Calculated properties

crystal  system  functional  remark  log10 of the relative uptake rate on Ru(0001) versus SiO2 at 150 °C  log10 of the relative uptake rate on Ru(0001) versus SiO2 at 250 °C
clean Ru(0001) vs. amorphous SiO2 with 4.1 OH/nm²  initial uptake of bis(ethylcyclopentadienyl)ruthenium after the inhibitor bis(dimethylamino)dimethylsilane (100 Pa; a full layer wherever it stays), partial pressure of the precursor: 10 Pa  transition-state theory on rev-vdW-DF2//r2SCAN+rVV10 (no better than guessing on published processes)  this method missed its lab check on sticking probabilities; first steps on ideal surfaces, not a film's selectivity; one patch of a glass that a learned potential made; the slab has a lower form; this approach missed its lab check on selectivity; uptake on Ru(0001) is rough; uptake on SiO2 may be too high  30.4  24.9